| formula | symmetry | system | theory | remark | result |
|---|---|---|---|---|---|
| α-cristobalite SiO2(101) with a single-silanol density of 4.9 nm⁻² | - | band of the bend of OH bonded to Hf and Si (one mode per cell) at the reacting site after the step O-H* + Hf(OEt)4 → O-Hf(OEt)3* + EtOH, A_cell = 1.6 nm² | DFT (PBEsol) | such values missed their lab check in r2SCAN+rVV10; the product may have lower forms | harmonic wavenumber 843 cm-1 |
| 4H-silicon carbide | P63mc | Mg–S complex (Mg_Si–S_C), 4H polytype, charge +1, C3v symmetry, local vibrational mode: the 2nd highest of 2, mostly of atoms other than the defect's Mg, in a phonon gap | r2SCAN meta-GGA | its lab check passed, but had no case like this; a nearby empty level may soften the modes too much | harmonic wavenumber 659 cm-1; harmonic wavenumber (96-site cell, one k-point) 664 cm-1; harmonic wavenumber (¹³C in place of ¹²C at a C 2.07 Å from the defect's Mg) 647 cm-1 |